We ran DFT (LDA) on HfAgAu3 [Amm2] and found that its E_form is -0.31 eV atom⁻¹.
When MgLaInSiO6 [I-4] is calculated with LAK, the E_form is -2.86 eV atom⁻¹.